Compound & Space group & Case & Method & Remark & Result & expt. \\
\hline
intermetallic ZrTaNbGa$_9$ & Cm & - & PBEsol & - & density of states within about 0.4 eV of the Fermi level 0.219 states/eV per atom; energy of mixing from ZrTa2Ga9 and ZrNb2Ga9 in the C2/m structure -0.452 meV/atom & - \\
TaNbCo6 & P4/mmm & W substituting for Ta, 1 in 4 & MS2 & - & density of states within about 0.4 eV of the Fermi level 0.633 states/eV per atom & - \\
simple cubic Si & - & - & r2SCAN & - & lattice constant a 2.522 Å; density 2.906 g/cm³; mean distance to the nearest neighbour 2.522 Å; mean distance from Si to its 6 nearest neighbours 2.522 Å & Si (phase not stated): density 2.33 g/cm³ (77 K) \\
GaAl$_2$PAs$_2$(11-20) surface & P3m1 & 7.9 Å thick & LDA & - & ionization energy 5.4 eV & - \\
ordered In$_{0.6}$Ga$_{0.4}$As & Cm & - & PBE & - & shortest distance between two atoms 2.493 Å & - \\
PdTa2N3Br3 & Cm & Te substituting for Br (site 3 of 3), 1 in 9 & PBE+D3(BJ) & - & substitution energy 1.4 eV & - \\
Ga5AlAs5Sb & P3m1 & - & LDA & doubtful: it includes the strain energy of another functional's geometry & formation energy -0.3 eV/atom & - \\
CeHfN2 & - & (110) film, about 7 Å thick ({100} on the underlying cubic axes), with Lu for the outermost Ce & PBE & - & density of states within about 0.2 eV of the Fermi level 0.446 states/eV per atom & - \\